Calculated properties

| Formula | Case | Method | Remark | Quadrupole coupling C_Q of ¹⁷O [MHz] |
|---|---|---|---|---|
| amorphous InGaZnO4 of low density (4.75 g/cm³) | O atom (bonded to 2 In and 1 Ga; 3.40 Å from the defect) at an O vacancy (charge 0; the missing O was bonded to 3 In; nearest metals In at 1.7 Å, In at 1.9 Å, In at 2.0 Å, Zn at 3.1 Å and Zn at 3.4 Å) | LAK on r2SCAN geometries | such values missed their lab check; a learned potential made the glass | 3.02 |